Computed values

compound  case  functional  remark  result
polar orthorhombic (Pca21) ZrO2 with La on 12.5% of the cation sites, Si on 6.25% of the cation sites and compensating vacancies on 3.12% of the O sites  stress-free, one quasi-random Zr26La4Si2O62 cell  r2SCAN+rVV10  the polar phase is strongly distorted  mean net Bader charge of La 2.16 e; mean net Bader charge of Zr 2.68 e; mean net Bader charge of Si 3.30 e; mean net Bader charge of O -1.37 e
centrosymmetric orthorhombic (Pbcn) HfO$_{2}$ with La dopants on 6.25% and Nb dopants on 6.25% of the metal sites  unstressed, disorder represented by a single Hf$_{28}$La$_{2}$Nb$_{2}$O$_{64}$ quasirandom cell  r2SCAN+rVV10  -  mean net Bader charge of La 2.17 e; mean net Bader charge of Hf 2.73 e; mean net Bader charge of Nb 2.89 e; mean net Bader charge of O -1.35 e
centrosymmetric orthorhombic (Pbcn) HfO$_{2}$ with La dopants on 3.12% and Ta dopants on 3.12% of the metal sites  unstressed, disorder represented by a single Hf$_{30}$LaTaO$_{64}$ quasirandom cell  r2SCAN+rVV10  -  mean net Bader charge of La 2.17 e; mean net Bader charge of Hf 2.74 e; mean net Bader charge of Ta 3.05 e; mean net Bader charge of O -1.36 e
monoclinic (P21/c) ZrO$_{2}$ where La occupies 6.25% of the cation sites and F occupies 3.12% of the anion sites  unstressed, disorder represented by a single Zr$_{30}$La$_{2}$O$_{62}$F$_{2}$ quasirandom cell  r2SCAN+rVV10  -  mean net Bader charge of La 2.16 e; mean net Bader charge of Zr 2.68 e; mean net Bader charge of O -1.34 e; mean net Bader charge of F -0.80 e
La-substituted polar orthorhombic Hf$_{0.75}$Zr$_{0.25}$O$_{2}$ with La on 6.25% of cation sites and 1.56% of the O sites vacant to compensate it  unstressed, disorder represented by a single Hf$_{23}$Zr$_{7}$La$_{2}$O$_{63}$ quasirandom cell  r2SCAN+rVV10  -  mean net Bader charge of La 2.14 e; mean net Bader charge of Hf 2.73 e; mean net Bader charge of Zr 2.68 e; mean net Bader charge of O -1.36 e
t-phase HfO$_{2}$ (P42/nmc) with 6.25% La (cation-site basis) and 1.56% compensating O vacancies (O-site basis)  epitaxial constraint: polar phase (111), biaxial strain -2%, orientation of lowest energy for this phase, 1 SQS, Hf$_{30}$La$_{2}$O$_{63}$  r2SCAN+rVV10  the tetragonal cell is distorted, and is tetragonal only on average  mean net Bader charge of La 2.15 e; mean net Bader charge of Hf 2.73 e; mean net Bader charge of O -1.37 e
antipolar o-Hf$_{0.5}$Zr$_{0.5}$O$_{2}$ (Pbca) with 6.25% La cation substitution compensated by 1.56% vacancies on the O sublattice  epitaxial constraint: polar phase (001), biaxial strain +1%, orientation of lowest energy for this phase, 1 SQS, Hf$_{15}$Zr$_{15}$La$_{2}$O$_{63}$  r2SCAN+rVV10  -  mean net Bader charge of La 2.14 e; mean net Bader charge of Hf 2.73 e; mean net Bader charge of Zr 2.68 e; mean net Bader charge of O -1.36 e
polar Pca2₁ phase of ZrO$_{2}$ with 6.25 cat.% La and 6.25 cat.% Nb  (001) film, 0% biaxial strain, one Zr$_{28}$La$_{2}$Nb$_{2}$O$_{64}$ SQS  r2SCAN+rVV10  -  mean net Bader charge of La 2.15 e; mean net Bader charge of Zr 2.69 e; mean net Bader charge of Nb 2.87 e; mean net Bader charge of O -1.33 e
antipolar orthorhombic (Pbca) Hf0.5Zr0.5O2 with La on 12.5% of the cation sites, Ti on 6.25% of the cation sites and compensating vacancies on 3.12% of the O sites  stress-free, one quasi-random Hf13Zr13La4Ti2O62 cell  r2SCAN+rVV10  -  mean net Bader charge of La 2.15 e; mean net Bader charge of Hf 2.72 e; mean net Bader charge of Zr 2.68 e; mean net Bader charge of Ti 2.31 e; mean net Bader charge of O -1.34 e
tetragonal (P42/nmc) Hf$_{0.5}$Zr$_{0.5}$O$_{2}$ co-doped with La on 6.25% and Y on 6.25% of the cation sites, with compensating vacancies on 3.12% of the O sites  unstressed, disorder represented by a single Hf$_{14}$Zr$_{14}$La$_{2}$Y$_{2}$O$_{62}$ quasirandom cell  r2SCAN+rVV10  -  mean net Bader charge of La 2.15 e; mean net Bader charge of Hf 2.73 e; mean net Bader charge of Zr 2.69 e; mean net Bader charge of Y 2.26 e; mean net Bader charge of O -1.37 e
monoclinic (P21/c) ZrO2 with La on 6.25% of the cation sites and Ta on 6.25% of the cation sites  stress-free, one quasi-random Zr28La2Ta2O64 cell  r2SCAN+rVV10  -  mean net Bader charge of La 2.14 e; mean net Bader charge of Zr 2.68 e; mean net Bader charge of Ta 3.03 e; mean net Bader charge of O -1.33 e
P21/c ZrO$_{2}$ with 12.5% of the cations replaced by La, charge-balanced by O vacancies at 3.12% site concentration  epitaxial constraint: polar phase (111), biaxial strain +2%, orientation of lowest energy for this phase, 1 SQS, Zr$_{28}$La$_{4}$O$_{62}$  r2SCAN+rVV10  -  mean net Bader charge of La 2.15 e; mean net Bader charge of Zr 2.67 e; mean net Bader charge of O -1.34 e
tetragonal (P42/nmc) ZrO$_{2}$ doped with La on 6.25% of the cation sites, with compensating vacancies on 1.56% and uncompensated vacancies on 1.56% of the O sites  unstressed, disorder represented by a single Zr$_{30}$La$_{2}$O$_{62}$ quasirandom cell  r2SCAN+rVV10  -  mean net Bader charge of La 2.15 e; mean net Bader charge of Zr 2.65 e; mean net Bader charge of O -1.35 e